Task: estimate the HISS+SOC result for LaYCN2O2 (space group P3m1).
Answer: elastic constant C33 222.3 GPa, elastic constant C44 16.13 GPa, Poisson's ratio (Hill average) 0.381, longitudinal speed of sound in a polycrystal 5.873 km/s, transverse speed of sound in a polycrystal 2.573 km/s and elastic Debye temperature 349.6 K

Task: estimate the hybrid DFT (HSE06) result for HfTiCu intermetallic (space group P4/nmm, tetragonal).
Answer: elastic constant C33 171.0 GPa, elastic constant C44 71.65 GPa, Poisson's ratio (Hill average) 0.292, longitudinal speed of sound in a polycrystal 4.660 km/s, transverse speed of sound in a polycrystal 2.525 km/s and elastic Debye temperature 325.7 K